According to harmonic transition-state theory on r²SCAN+rVV10//rev-vdW-DF2, the reaction Cu(CH3C(O)CHC(CH2)O)(acac)* → Cu(acac)* + CH3C(O)CHC(CH2)O* on Al-terminated θ-CuAl2(001) (acac: acetylacetonate) (remark: the same calculation in rev-vdW-DF2 missed its lab check on barriers; the surface itself rearranges) has a log10 of the backward rate constant in s⁻¹ (300 °C, per site at unit coverages) of 0.4.